Calculated properties

Task: estimate the G₀W₀@r2SCAN result for aluminium antimonate (P-421m, no. 113).
Answer: calculated G0W0 band gap used for the scissor correction of the spectrum 2.62 eV and bandgap calculated with G0W0 2.62 eV